DFT results

Calculations on an inhibitor layer of N,N-dimethylaniline (bound by PhNMe2 → C8H10N* + ½ H2) on clean TiN(100) (surface cell area 1.78 nm²) with RPBE//r2SCAN+rVV10 (remark: r2SCAN+rVV10 missed its lab check on layers' densities and losses; its electronic state is in doubt) yield a ΔE per molecule added, θ = 0 → 0.6 nm⁻² of 1.06 eV, a ΔE per molecule added, θ = 0.6 → 1.1 nm⁻² of 1.07 eV, a ΔE per molecule added, θ = 1.1 → 1.7 nm⁻² of 1.10 eV, a ΔE per molecule added, θ = 1.7 → 2.2 nm⁻² of 1.21 eV and a ΔE per molecule added, θ = 2.2 → 2.8 nm⁻² of 4.45 eV.
With HSE06-D3(BJ)//r2SCAN+rVV10, we obtain for the reaction Ru(EtCp)* + H2 → RuH(EtCp)* + H* (with that H on an atom that held the fragment) on O-Ru(EtCp)* on amorphous TiO$_{2}$ (4.1 OH nm⁻²) formed from Ru(EtCp)2 and O-H* by EtCpH elimination (surface cell area 1.46 nm²) (remark: not checked against measurements; includes a rearrangement of the surface; one patch of a glass that a learned potential made; the adsorbed molecule has a nearly broken bond) an activation barrier from the adsorbed state of 0.61 eV.
With HSE06 on r2SCAN+rVV10 geometries, we obtain for La-substituted Al$_{0.75}$Sc$_{0.25}$N in the layered hexagonal phase, kept flat, with La at 16.7% cation-site occupancy (+1% biaxial strain relative to the wurtzite phase's (0001) plane, one Al$_{28}$Sc$_{12}$La$_{8}$N$_{48}$ SQS cell) (remark: not checked against measurements) an E$_{VBM}$ − E$_{VBM}$(wurtzite film), aligned at the anions of 0.46 eV and an E$_{CBM}$ − E$_{CBM}$(wurtzite film), aligned at the anions of -0.47 eV.
With r2SCAN+rVV10, we obtain for the ligand transfer F* + SiCl2(CH3)2 → Cl* + SiFCl(CH3)2, which hands Cl to a top Si atom (originally bonded to 3 O and 1 F) on crystalline SiO$_{2}$ in the α-cristobalite form, (101) face, with 4.9 F atoms/nm² (1.63 nm² supercell) (remark: not checked against measurements) an energy of adsorption before the reaction step (negative if bound) of -0.41 eV, an E$_{rxn}$, isolated reactants to isolated products of 0.07 eV, an energy of the adsorbed product state with respect to the separated reactants of -0.26 eV and a desorption energy of the volatile product of 0.33 eV.
Calculations on an Ir atom occupying an W site in amorphous Ni$_{55}$W$_{45}$ (site-averaged) with DFT (r2SCAN) (remark: not checked against measurements; a learned potential made the glass; only 1 site gave a value; sites were chosen for an easy hop of the host's atom) yield a binding energy with an adjacent tungsten vacancy, positive when binding is favorable of 0.08 eV and a migration barrier into a neighboring W vacancy of 0.71 eV.
Calculations on an O atom (bonded to 2 Ga and 1 Zn at 1.83 to 1.99 Å) in reduced-density amorphous InGaZnO$_{4}$ (ρ = 4.75 g cm⁻³) (melt-quench model no. 3, without defects) with DFT (r2SCAN) (remark: such values missed their lab check; a learned potential made the glass) yield a nuclear quadrupole coupling constant C_Q of ¹⁷O of 5.29 MHz and a η$_{Q}$ of 0.19.
Calculations on inward diffusion of O at the Si-terminated tetragonal MoSi2(112) surface (the most weakly bound atom of an adsorbed layer of 4.8 O atoms/nm² (4 per cell), with the others left on the surface, from its most stable site on the surface to that up to 2.15 Å deep) with r2SCAN+rVV10 + harmonic transition-state theory on rescaled rev-vdW-DF2 geometries and vibrations (remark: not checked against measurements; a lower route may have been missed) yield a rate constant at 200 °C expressed as log₁₀(k/s⁻¹) of -17.2, a rate constant at 300 °C expressed as log₁₀(k/s⁻¹) of -12.0 and a rate constant at 400 °C expressed as log₁₀(k/s⁻¹) of -8.3.
Calculations on the reaction [C2H3O2]* + HfCp(NMe2)3 → NMe2* + [C2H3O2]Hf(C5H5)(NMe2)2* (HfCp(NMe2)3 = (cyclopentadienyl)tris(dimethylamido)hafnium) at a full inhibitor layer of acetic acid (bound by AcOH + OH* → C2H3O2* + H2O; 6.7 per nm²), less one molecule per cell, on amorphous HfO$_{2}$ with 6.7 OH/nm² (cell footprint 1.19 nm², gas pressure set to 10 Pa) with transition-state theory on HSE06-D3(BJ)//r2SCAN+rVV10 (remark: not checked against measurements; one patch of a glass that a learned potential made; the product can fall back, so it assumes a further step that takes 1 s; with estimated vibrations) yield a log10 of the net rate per site in s⁻¹ at 150 °C, ignoring competing reactions of -34.9, a log10 of the net rate per site in s⁻¹ at 250 °C, ignoring competing reactions of -32.1 and a log10 of the net rate per site in s⁻¹ at 350 °C, ignoring competing reactions of -30.2.
Calculations on MoCl5 adsorbed on a full inhibitor layer of ethanethiol (bound by EtSH + OH* → C2H5S* + H2O; 4.5 per nm²), less one molecule per cell, on amorphous Al$_{2}$O$_{3}$ with 7.2 OH/nm² (cell footprint 1.11 nm², gas pressure set to 10 Pa) with transition-state theory on optB88-vdW//r2SCAN+rVV10 (remark: not checked against measurements; one patch of a glass that a learned potential made; the slab has a lower form; with estimated vibrations) yield a log10(θ) at adsorption-desorption equilibrium for the intact molecule, 400 °C, reactions ignored of -3.1.
With r2SCAN+rVV10//rev-vdW-DF2, we obtain for *CHNH$_{2}$ → *CHNH + *H on t-WSi$_{2}$(112) (tetragonal phase, Si-terminated) (remark: the same calculation in rev-vdW-DF2 missed its lab check; the surface itself rearranges) an activation energy from the adsorbed reactant of 0.95 eV.
With HSE06 on r2SCAN geometries, we obtain for a Ga atom (bonded to 6 O at 1.91 to 2.10 Å) in amorphous In-Ga-Zn-O (In:Ga:Zn = 1:3:6) (melt-quench model no. 3, without defects) (remark: such values missed their lab check; a learned potential made the glass) a ⁷¹Ga quadrupole coupling C_Q (eQV_zz/h) of 6.9 MHz.
With transition-state theory on rev-vdW-DF2//r2SCAN+rVV10, we obtain for bis(ethylcyclopentadienyl)ruthenium adsorbed on a full inhibitor layer of 2,2,6,6-tetramethyl-3,5-heptanedione (enol) (bound by Hthd → C11H19O2* + ½ H2; 1.9 per nm²), less one molecule per cell, on Ru(0001) (clean surface) (surface cell area 1.57 nm²) (remark: not checked against measurements; the inhibitors move aside, over an unknown barrier; with estimated vibrations) an Arrhenius E$_{a}$ for molecular desorption at 250 °C of 1.24 eV, a log10 of the first-order rate constant for molecular desorption in s⁻¹ at 150 °C of 3.7, a log10 of the first-order rate constant for molecular desorption in s⁻¹ at 250 °C of 6.5 and a log10 of the first-order rate constant for molecular desorption in s⁻¹ at 350 °C of 8.4.